First-principles data

RPBE gives the (0001) Bi₂Pt₃Mg₃Sb surface (P3m1, trigonal) an adsorption energy of atomic hydrogen at the GGA-RPBE level of -0.10 eV, a *CH₃ adsorption energy ΔE from RPBE of 0.96 eV and a ΔE_H* − ΔE_CH₃* from RPBE of -1.06 eV.
RPBE predicts that the (112̄3) Mo₅V₂S₁₃ surface (R3, rhombohedral) (remark: relaxed again to a c axis 14% longer than its try's) has an adsorption energy of atomic hydrogen at the GGA-RPBE level of -0.22 eV, an adsorption energy of atomic sulfur at the GGA-RPBE level of -0.54 eV and a DFT-RPBE ΔΔE_ads(H − S) of 0.32 eV.
RPBE predicts that the (001) CuMgGe surface (P4/nmm, tetragonal) has an adsorption energy of atomic hydrogen at the GGA-RPBE level of 0.14 eV, a *CH₃ adsorption energy ΔE from RPBE of 1.11 eV and a ΔE_H* − ΔE_CH₃* from RPBE of -0.97 eV.
RPBE gives the (0001) In₄Ir₄Sc surface (R3̄m, rhombohedral) an adsorption energy of atomic hydrogen at the GGA-RPBE level of -0.45 eV, a *CH₃ adsorption energy ΔE from RPBE of 1.06 eV and a ΔE_H* − ΔE_CH₃* from RPBE of -1.51 eV.
RPBE predicts that the (0001) Ga₃Pd₂ surface (P3̄m1, trigonal) has an adsorption energy of atomic hydrogen at the GGA-RPBE level of 0.19 eV.
RPBE gives the (001) CoUAs₂ surface (P4/nmm, tetragonal) an adsorption energy of atomic hydrogen at the GGA-RPBE level of 0.12 eV, an adsorption energy of atomic nitrogen at the GGA-RPBE level of -1.24 eV and a DFT-RPBE ΔΔE_ads(H − N) of 1.37 eV.
RPBE predicts that the (102) PtRuHo₂ surface (P4/mmm, tetragonal) has an adsorption energy of atomic hydrogen at the GGA-RPBE level of -1.02 eV, an adsorption energy of atomic nitrogen at the GGA-RPBE level of -1.10 eV and a DFT-RPBE ΔΔE_ads(H − N) of 0.08 eV.
RPBE gives the (001) Zn₃Ni₄Co₂ surface (P2/m, monoclinic) an adsorption energy of atomic hydrogen at the GGA-RPBE level of -0.34 eV, a *CH₃ adsorption energy ΔE from RPBE of 1.07 eV and a ΔE_H* − ΔE_CH₃* from RPBE of -1.41 eV.
RPBE predicts that the (011̄1) Cu₂TiP₂ surface (P3̄m1, trigonal) has an adsorption energy of atomic hydrogen at the GGA-RPBE level of 0.61 eV.
RPBE gives the (0001) Pb₄Ni₇As₆ surface (R3̄m, rhombohedral) an adsorption energy of atomic hydrogen at the GGA-RPBE level of 0.47 eV.
RPBE predicts that the (010) surface of TbNiCd (Cmcm) has an adsorption energy of atomic hydrogen at the GGA-RPBE level of -0.02 eV, a *CH₃ adsorption energy ΔE from RPBE of 1.24 eV and a ΔE_H* − ΔE_CH₃* from RPBE of -1.26 eV.
RPBE gives the (112) NiNdSi surface (I4₁md, tetragonal) an adsorption energy of atomic hydrogen at the GGA-RPBE level of -0.67 eV, an adsorption energy of atomic nitrogen at the GGA-RPBE level of -0.78 eV and a DFT-RPBE ΔΔE_ads(H − N) of 0.10 eV.